PET-OMat-S (machine-learned potential) run on Mg2Au4Se5S3 in P1 finished: formation enthalpy = -0.4 eV atom⁻¹
HSE06 run on Mo₂Rh in Cmme finished: formation enthalpy = 0.0 eV atom⁻¹
PET-OMAD-S (machine-learned potential) run on CsNaCdSe₂ in I-4m2 finished: formation enthalpy = -0.9 eV atom⁻¹
PBEsol+SOC run on Zn2GeSiSb4 in I-4 (remark: doubtful: it includes the strain energy of another functional's geometry) finished: formation enthalpy = 0.0 eV atom⁻¹